First-principles data

compound	symmetry	theory	cell volume per atom [Å^3/atom]
AgBi2SbO6	Pc	r²SCAN+rVV10	14.3